compound, symmetry, method, magnetization M [μ_B/atom]
rubidium lithium chloride (Rb2LiCl3), "P4/nmm, no. 129", r2SCAN+rVV10, 0.0